DFT results

When monoclinic lithium tellurite in Cc is calculated with r2SCANh, the net spin moment is 0.0 μB per atom.
We ran r2SCAN on monoclinic LuMo₂NaO₈ in P2 and found that its net spin moment is 0.0 μB per atom.
We ran HSEsol on CuPS in Cc and found that its net spin moment is 0.0 μB per atom.
We ran r2SCAN on orthorhombic CoFeGe₂Mn in Pmma and found that its net spin moment is 1.4 μB per atom.
When type-I clathrate Ba₄Ge₂₀Ni₃ is calculated with r2SCAN, the net spin moment is 0.0 μB per atom.
When Cs2LiMnCl6 in C2/m is calculated with r2SCAN+U+rVV10 (remark: the magnetic order is undecided), the net spin moment is 0.4 μB per atom.
We ran r2SCAN+rVV10 on monoclinic lithium perchlorate in P2₁/m and found that its net spin moment is 0.0 μB per atom.
We ran r2SCAN+rVV10 on Rb2PbCl6 in Fm-3m and found that its net spin moment is 0.0 μB per atom.